DFT results

hybrid DFT (HSE06) run on Sc2GaAlN4 (Pm, no. 6), B at the Ga position, 1 out of 4 finished: substitutional energy = 1.0 eV
DFT (LDA) run on Sc5SiS5 (C2/m), neutral Sc vacancy (site 3 of 3), 44-atom cell, from the pure elements (remark: doubtful: it includes the strain energy of another functional's geometry) finished: E_f = 4.9 eV
PET-MAD-S 1.6 (machine-learned potential) run on platinum(II) sulfide (PtS) (P42/m, no. 84), Hf at the Pt position (site 1 of 3), 1 out of 16 finished: substitutional energy = -2.7 eV
DFT (PBEsol) run on (100) NdY3S6 surface (P21/m, no. 11), thickness t = 10.3 Å finished: specific surface energy = 1.0 J m⁻²
hybrid DFT (HSE06) run on (110) Zr4CrZn3 surface (P4/mmm, no. 123), thickness t = 4.6 Å finished: density of states within about 0.2 eV of the Fermi energy = 0.572 states/eV per atom, spin polarization near E_F = -8.80 %, largest atomic spin magnetic moment = 3.119 Bohr magnetons
hybrid DFT (HSE06) run on SrGa4O7 (Pmn21), neutral Ga vacancy (site 1 of 2), 48-atom cell finished: calculated energy of the lowest unoccupied state relative to the highest occupied state = 2.711 eV, total spin magnetic moment of the cell = 1 Bohr magnetons, largest atomic spin magnetic moment = 0.793 Bohr magnetons
DFT (PBEsol) run on MgPtPd4 (Cmmm), (100) surface, 7.8 Å film finished: density of states within about 0.2 eV of the Fermi energy = 1.186 states/eV per atom
DFT (PBEsol) run on Mg3Au2Zn (P4/mmm) finished: density of states within about 0.2 eV of the Fermi energy = 0.275 states/eV per atom, C11 = 78.69 GPa, C12 = 83.29 GPa, C13 = 70.08 GPa, C33 = 89.91 GPa, C44 = 54.67 GPa
SevenNet-0 (machine-learned potential) run on KLi6IrO6 (R-3m, no. 166), neutral missing Li atom, supercell size: 28 atoms, reference: pure elements finished: E_f = 2.5 eV
DFT (r2SCAN) run on In3Au4Sb3Bi2 (Cm, no. 8) finished: density of states within about 0.4 eV of the Fermi energy = 0.346 states/eV per atom
DFT (PBEsol) run on CdHgZn6TeSe7 (Cm) finished: formation energy per atom = -0.5 eV atom⁻¹
r2SCAN+D3(BJ)-ATM run on Sc4SbS3 (P63/mmc, no. 194), neutral Sc on the Sb site, supercell of 48 atoms finished: density of states within about 0.4 eV of the Fermi energy = 0.504 states/eV per atom
DFT (r2SCAN) run on strontium orthostannate (Sr2SnO4) (P42/ncm, no. 138), Pd at the Sn position, 1 out of 4 finished: lattice parameter along the a axis = 5.717 Å, unit-cell edge length c = 12.52 Å, doped-site bond distance d_avg, averaged over the 6 nearest neighbours = 2.013 Å, relative change in mean atomic volume = -1.818 %
DFT (r2SCAN) run on Cs2ZnF5 (P4/mmm, no. 123), neutral missing F atom (6-fold site), supercell size: 32 atoms, reference: pure elements finished: E_f = 0.7 eV
DFT (LDA) run on Mn2B (I4/mcm), (100) surface, 5.0 Å film (remark: doubtful: the pseudopotential, basis or grid may have caused an error) finished: vacuum work function = 3.0 eV
PBEsol+DMFT run on Sr4MnSnO8 (P4/mmm, no. 123) (remark: not the ground state) finished: maximum dynamically screened moment of a d shell in the paramagnetic state = 2.985 Bohr magnetons, instantaneous d-shell moment (maximum over sites) = 3.188 Bohr magnetons
DFT (PBEsol) run on Mg4YPt2 (P42/mnm) finished: B_0 = 71 GPa
optB86b-vdW run on CaPdSeO6 (P312, no. 149) finished: calculated band-gap energy = 1.9 eV
DFT (LDA) run on MgYTl, (10-10) surface slab, ca. 13 Å thick finished: vacuum work function = 3.6 eV
DFT (LDA) run on Mg4Pb4S7Se (C2/m, no. 12) finished: calculated widest gap in the density of states around E_F = 0.515 eV, calculated energy of the lowest unoccupied state relative to the highest occupied state = 0.515 eV
r2SCAN+D4 run on SrAg8Ga4 (P-1), In substituting for Ag (10-fold site), 1 in 16 (remark: doubtful: it includes the strain energy of another functional's geometry) finished: substitutional energy = 0.2 eV
DFT (r2SCAN) run on potassium hexafluorouranate(IV) (K2UF6) (P-62m, no. 189), (10-10) surface plane, thickness t = 22.7 Å finished: specific surface energy = 0.3 J m⁻²
DFT (r2SCAN) run on quartz (silica) (P3221, no. 154), (0001) surface plane, thickness t = 9.1 Å finished: mean nearest-neighbour (NN) spacing = 1.584 Å, film thickness measured between the outermost atomic centers = 8.212 Å, shortest nearest-neighbor distance = 1.513 Å
v2-sregTM run on (100) BaMgZnGa2 surface (I-4m2, no. 119), thickness t = 6.8 Å finished: density of states within about 0.2 eV of the Fermi energy = 0.505 states/eV per atom